Computed values

r2SCAN molecular dynamics run on Si0.5Ge0.5(100)-(2×1), with one H on each dimer atom, then modified (H replaced by F: 6.5 per nm²), recoil ejection of SiF3 from the surface, kick along the outward normal to the group SiF3 as a whole, which has 1 Si-Ge bond to the surface and whose Si lies 0.98 Å below the highest atom, 1.22 nm² cell at 0 K, one trajectory after a recoil of 3.594 eV finished: restoring force on SiF3 at 20.82 fs = 2.02 eV/Å, restoring force on SiF3 at 40.43 fs = 1.99 eV/Å, restoring force on SiF3 at 69.85 fs = 1.69 eV/Å, restoring force on SiF3 at 112.35 fs = 0.77 eV/Å, restoring force on SiF3 at 184.27 fs = 0.12 eV/Å